Calculated properties

## AgHf2S4 in Fd-3m, cubic
PET-MAD-S 1.6 (machine-learned potential) results
formation energy: -1.47 eV per atom

## Al2GaTe3 in C2/m, monoclinic, nanosheet, 1L
r2SCAN+D3(BJ) results
formation energy: -0.38 eV per atom

## Al2Se4Te in I4/m, tetragonal
HSE06 hybrid DFT results
formation energy: -0.72 eV per atom

## PtAuAg2 in Pmm2
MACE-MPA-0 (machine-learned potential) results
formation energy: -0.01 eV per atom

## O6Rh2Sr in P-31m, trigonal
DFT (PBEsol) results
remark: doubtful
formation energy: -1.25 eV per atom

## Ag2Al in P4/nmm, tetragonal
PET-OMat-S (machine-learned potential) results
formation energy: -0.03 eV per atom

## ordered Mg0.5Cd1.5Ge in Pn-3m, cubic
SCAN results
remark: doubtful: it includes the strain energy of another functional's geometry
formation energy: -0.03 eV per atom

## Ba2InTe4 in P2_1/m, monoclinic
PET-OMAD-S (machine-learned potential) results
formation energy: -1.10 eV per atom

## FeNi3Pd in P-1, triclinic
DFT-LDA results
remark: doubtful: it includes the strain energy of another functional's geometry
formation energy: 0.02 eV per atom

## CuMg2Sc2 in I4/mmm, tetragonal
PET-OMAD-S (machine-learned potential) results
formation energy: -0.13 eV per atom

## ordered Mg0.25Cd0.25Hg0.5Te in R3m, rhombohedral
r2SCAN meta-GGA results
formation energy: -0.50 eV per atom

## TaNbP4 in P-1
r2SCAN meta-GGA results
formation energy: -0.76 eV per atom

## Ti6Co5Ir in Immm
SOGGA results
remark: doubtful: it includes the strain energy of another functional's geometry
formation energy: -0.48 eV per atom

## Ga2Ni5Pt2 in C2/m, monoclinic
DFT (PBEsol) results
formation energy: -0.29 eV per atom

## AgCaSr in C2/m, monoclinic
r2SCAN+D3(BJ) results
formation energy: -0.18 eV per atom

## ordered AgZnIn0.75Ga0.25 in P3m1, trigonal
PET-MAD-S 1.6 (machine-learned potential) results
formation energy: 0.04 eV per atom

## AlMn3Sc2 in R-3m, rhombohedral
PET-OMat-S (machine-learned potential) results
formation energy: -0.26 eV per atom

## RuPtRh4Co2Al8 in P2/m
DFT (PBEsol) results
formation energy: -0.91 eV per atom

## NaAg3ZrSe3S in R3m
GAM results
formation energy: -0.56 eV per atom

## Al7Co5Cu2 in P4/mmm, tetragonal
HSE06 hybrid DFT results
formation energy: -0.38 eV per atom

## GeHf3Si2Zr3 in P-62m, hexagonal
optB88-vdW results
remark: doubtful: it includes the strain energy of another functional's geometry
formation energy: -0.60 eV per atom

## ordered MgHf0.75Zr0.25Ni2 in I4/mmm, tetragonal
DFT (PBEsol) results
formation energy: -0.29 eV per atom

## Al2Ga3InN6 in P31m, trigonal
r2SCAN meta-GGA results
formation energy: -0.88 eV per atom

## Ga2SSeTe in Cm, monoclinic
HSE06 hybrid DFT results
formation energy: -0.60 eV per atom